Q: What does ωB97M-V//ωB97X-D3(BJ) give for gaseous SiH3(NiPr2) (name: (diisopropylamino)silane (DIPAS))?
A: The N 2p character of the orbital vacated on vertical ionization is 69 %, the C 2p character of the orbital vacated on vertical ionization is 15 %, the H 1s character of the orbital vacated on vertical ionization is 11 % and the r$_{rms}$ of the orbital vacated on vertical ionisation is 1.7 Å.

Task: estimate the r2SCAN ΔSCF on r2SCAN+rVV10 geometries result for a Ru atom (in C8H8O2Ru; bonded to 6 C, and to O of the surface) of the adsorbed product of the step Ru(chd)(CO)3 → Ru(chd)(CO)2* + CO (chd = 1,3-cyclohexadiene) on hydroxylated ($\bar{1}$11) surface of monoclinic HfO$_2$ with 2.3 terminal and 2.3 bridging OH groups per nm² (surface coverage 0.76 nm⁻²) (remark: its lab check passed, but had no case like this; its calibration, in a metal, may not carry over; the product may have lower forms; less sure for a transition metal in a compound).
Answer: ruthenium 3d5/2 ionisation energy referred to the adsorbate-free surface's vacuum level after calibration against a single measured line 286.29 eV

Q: What does r2SCAN ΔSCF on r2SCAN+rVV10 geometries give for a surface Al atom (bonded to 6 Ni and 2 Al, and to N of the adsorbate; 0.4 Å above the adsorbate-free surface's top heavy atom; one of 2 alike) beside intact adsorbed Ti(NMe2)4 on bare NiAl(110) (coverage 1.08 per nm²) (remark: its lab check passed, but had no case like this)?
A: The binding energy offset of the aluminum 2p3/2 photoemission peak from the substrate's own peak is 0.18 eV, the initial-state component of the Al 2p3/2 binding energy shift with respect to the substrate line is 0.21 eV and the Al 2p3/2 XPS shift due to final-state effects, measured from the substrate's own peak is -0.03 eV.

Q: What does r2SCAN give for Si solutes at the symmetric Σ3 (111)[1$\bar{1}$0] tilt boundary in bcc Mo (solute concentration per unit boundary area: 1.45 nm⁻²) (remark: this method missed its lab check)?
A: The ΔE$_{seg}$ of the lowest-energy segregation site vs. the most stable bulk Mo site (negative = favourable) is -0.96 eV.

Q: What does PBEsol on HSE06+D3(BJ) geometries give for the model's 9 Al atoms bonded to six O in the amorphous Al2O3 in a stack of amorphous Al$_2$O$_3$/monolayer MoS$_2$ stack (remark: atoms' shifts narrowly missed their lab check; one small model of the interface; the frozen core made Al's shifts 12% off in test molecules)?
A: The site-averaged Al 2p XPS binding energy shift from the mean peak position inside the amorphous Al$_2$O$_3$ (initial-state approximation) is 0.00 eV, the minimum Al 2p binding-energy shift in the initial-state approximation, referenced to the mean line inside the amorphous Al$_2$O$_3$ layer is -0.52 eV and the upper end of the range of initial-state Al 2p binding-energy shifts from the average line inside the a-Al$_2$O$_3$ is 0.44 eV.

Task: estimate the rev-vdW-DF2 result for H2O adsorbed on θ-TaN(0001), with a full layer of NH in the places of the next N (coverage 1.12 per nm², intact) (remark: not checked against measurements; an idealized termination).
Answer: adsorbate binding energy E$_b$ (more negative = stronger binding) -0.24 eV

Task: estimate the r2SCAN+rVV10 result for N on S's site beside N on S's site in the same plane in free-standing monolayer 2H-MoS2 (remark: such values missed their lab check).
Answer: trap level E$_t$ − E$_v$ (+/0) -0.21 eV, trap depth E$_c$ − E$_t$ (+/0) 1.98 eV, ε(+1/0) − E$_{vac}$ -6.37 eV, trap level E$_t$ − E$_v$ (0/-) 1.02 eV, trap depth E$_c$ − E$_t$ (0/-) 0.74 eV and ε(0/-1) − E$_{vac}$ -5.14 eV

Task: estimate the rev-vdW-DF2 result for the reaction TiCpCl3* + SiCl3* → TiCpCl2* + SiCl4* on Si-terminated TiSi(210) (axes b < c < a) (remark: this method puts whole depositions too far uphill).
Answer: reaction energy at infinite separation of the adsorbed species 1.23 eV

Task: estimate the HSE06 on r2SCAN geometries result for a Zn atom (bonded to 4 O; 3.36 Å from the defect) at an O vacancy holding one H (charge -1; as H on metal; the missing O was bonded to 1 In, 1 Ga and 1 Zn; nearest metals Zn at 1.5 Å, Ga at 1.9 Å, In at 2.2 Å, Zn at 2.7 Å and In at 3.1 Å) in InGaZnO$_4$ (amorphous, low density, 5.24 g/cm³) (remark: such values missed their lab check; a learned potential made the glass; metals trap two of the electrons, and in HSE06 such forms are almost never as stable as charge +1; the sign means little, as η is near 1).
Answer: ⁶⁷Zn quadrupolar coupling constant C_Q 17.7 MHz

Q: What does HSE06 give for V_O–H complex near the a-Al$_2$O$_3$/a-InGaZnO$_4$ interface (a-Al$_2$O$_3$ side of interface 2, d = 5.1 Å) (remark: one site in one model; includes a wider rearrangement of the stack; a lower structure may be missing; the passivant doesn't stay bonded at the defect; its depth differs with its charge; not checked against measurements)?
A: The H binding energy with E$_F$ at the valence band edge of a-InGaZnO$_4$ (free-atom reference, positive = bound) is 5.20 eV, the H binding energy with E$_F$ at midgap of a-InGaZnO$_4$ (free-atom reference, positive = bound) is 3.89 eV and the energy required to remove the H atom to a free atom, with the Fermi level at the CBM of amorphous InGaZnO$_4$ is 2.58 eV.

Q: What does transition-state theory with Eckart tunneling on ωB97M-V//ωB97X-D3(BJ) give for the gas-phase ligand exchange Ti(N(CH3)2)3Cp + BH3 → TiH(N(CH3)2)2Cp + BH2N(CH3)2 (remark: not checked against measurements; in ωB97M-V at 300 °C it's limited by collisions, so only an upper bound; overstated, as the saddle lies below the reactants)?
A: The log10 per-collision reaction probability (HPL, 100 °C) is 0.0, the log10 per-collision reaction probability (HPL, 200 °C) is 0.0, the log10 per-collision reaction probability (HPL, 300 °C) is 0.0 and the log10 per-collision reaction probability (HPL, 400 °C) is 0.0.

Q: What does r2SCAN-D4/SMD//B3LYP-D4 give for the aqueous cleavage of the Ga-As bond of Ga(OH)2(H2O)-AsH2 (a cluster model of GaAs) by H3PO4 (no further explicit waters, etchant at 1 mol/L, a path on which the metal first binds the new group) (remark: this method missed its lab check; no saddle was found, so a constrained structure stands in for it; includes the metal's uptake of water; the metal may hold too few waters)?
A: The ΔG(TS3, Ga–As cleavage) vs. separated reactants at 25 °C is -10.1 kJ/mol.